DFT results

Q: What does HSE06+D3 give for tellurium(IV) oxide (Pca2₁)?
A: The magnetic moment per atom is 0.00 μB per atom.

Task: estimate the r2SCAN+rVV10 result for stannous selenide (R3m).
Answer: magnetic moment per atom 0.00 μB per atom

Q: What does r²SCAN give for NaSrMg (P3m1)?
A: The magnetic moment per atom is 0.00 μB per atom.

Task: estimate the r²SCAN result for Zn3HfNbN5 (P21).
Answer: magnetic moment per atom 0.00 μB per atom

Q: What does r²SCAN give for Sc₅N₄F (I4/m)?
A: The magnetic moment per atom is 0.00 μB per atom.

Task: estimate the r²SCAN result for RbScO₂ (P6₃/mmc).
Answer: magnetic moment per atom 0.00 μB per atom

Task: estimate the optB86b-vdW result for α-plumbous oxide (P4/nmm).
Answer: magnetic moment per atom 0.00 μB per atom

Task: estimate the r²SCAN result for Bi₆SeO₁₂ (R3̄).
Answer: magnetic moment per atom 0.00 μB per atom

Task: estimate the r²SCAN result for tristrontium tungstate (R3̄c).
Answer: magnetic moment per atom 0.00 μB per atom

Q: What does optB86b-vdW give for BaPt₃Zn₂ (Cmcm)?
A: The magnetic moment per atom is 0.00 μB per atom.

Task: estimate the rev-vdW-DF2 result for NaGaGe₃ (Pnma).
Answer: magnetic moment per atom 0.00 μB per atom

Task: estimate the revTPSS result for Ta₇W (Pm3̄).
Answer: magnetic moment per atom 0.00 μB per atom

Task: estimate the HSE result for AgRhS2 (R-3m).
Answer: magnetic moment per atom 0.00 μB per atom

Task: estimate the r2SCANh result for CsHf₆O₂(CN₂)₃F₁₅ (Cm).
Answer: magnetic moment per atom 0.00 μB per atom

Task: estimate the r2SCANh result for Li2GeP2 (I-42d).
Answer: magnetic moment per atom 0.00 μB per atom

Q: What does r²SCAN give for Ba₂WO₅ (Pca2₁)?
A: The magnetic moment per atom is 0.00 μB per atom.

Task: estimate the r²SCAN result for LiPr₂FeO₆ (P2₁/c) (remark: 4f moments left out).
Answer: magnetic moment per atom 0.00 μB per atom

Task: estimate the r2SCAN+U result for Cr₂Ti₂O₇ (P1̄).
Answer: magnetic moment per atom 0.00 μB per atom

Task: estimate the r²SCAN result for SrSb₃ (C2/m).
Answer: magnetic moment per atom 0.00 μB per atom

Q: What does r²SCAN give for NaSn₆As₇ (R3̄)?
A: The magnetic moment per atom is 0.00 μB per atom.

Q: What does r2SCAN+rVV10 give for Sr2LaO3 (Immm)?
A: The magnetic moment per atom is 0.00 μB per atom.

Task: estimate the r2SCAN+U result for FeGaAl₂O₆ (R3).
Answer: magnetic moment per atom 0.00 μB per atom

Q: What does r²SCAN give for Pb₂Dy₂O₇ (Fd3̄m) (remark: 4f moments left out)?
A: The magnetic moment per atom is 0.00 μB per atom.

Q: What does GGA-PBEsol give for Sc₂Zr₃Pt₃ (P6₃/mcm)?
A: The magnetic moment per atom is 0.00 μB per atom.